Computed values

At the PBEsol level, HfTi6Sn4 in #166 (remark: without LO-TO splitting) shows an ω_max(Γ) of 272 1/cm.

According to PBEsol, FrCrSe2 in R-3m (remark: without LO-TO splitting) has an ω_max(Γ) of 246 1/cm.

At the PET-OMAD-S (machine-learned potential) level, TaRu3Ge2 in P4/mmm (remark: without LO-TO splitting) shows an ω_max(Γ) of 256 1/cm.

According to PBEsol, Ta3MoSi2 in Fmm2 (remark: without LO-TO splitting) has an ω_max(Γ) of 444 1/cm.

At the PBEsol level, Co8Au in I4/mmm (remark: without LO-TO splitting) shows an ω_max(Γ) of 294 1/cm.

At the PET-OMAD-S (machine-learned potential) level, Ti4C2PSe in #187 (remark: without LO-TO splitting) shows an ω_max(Γ) of 591 1/cm.

According to PBEsol, V5Ru2Fe in #139 (remark: without LO-TO splitting) has an ω_max(Γ) of 325 1/cm.

According to PBEsol, YZr2Ga in #63 (remark: without LO-TO splitting) has an ω_max(Γ) of 212 1/cm.